Calculated properties

Formula  Case  Method  Clamped-ion piezoelectric constant e33 [C/m²]  Internal-strain part of the piezoelectric constant e33 [C/m²]  Clamped-ion elastic constant C33 [GPa]
holmium-doped ZrO$_{2}$ in the polar Pca2_1 phase, Ho on 6.25% of cation sites with compensating V_O on 1.56% of O sites  no applied stress, random alloy modelled by one Zr$_{30}$Ho$_{2}$O$_{63}$ SQS, single-domain, axis convention: 1 the longest axis, 3 parallel to P on the fluorite-referenced branch  r²SCAN+rVV10  0.61  -2.13  416
polar orthorhombic (Pca21) HfO2 with Ca on 3.12% of the cation sites and Ta on 6.25% of the cation sites  stress-free, one quasi-random Hf29Ta2CaO64 cell, single domain, axis 1 the long one and 3 along the polarization as counted from fluorite  r²SCAN+rVV10  0.62  -1.99  452
wurtzite AlN with In on 8.33% of the cation sites and Gd on 8.33% of the cation sites  stress-free, one quasi-random Al40In4Gd4N48 cell, single domain  r²SCAN+rVV10  -0.53  2.01  427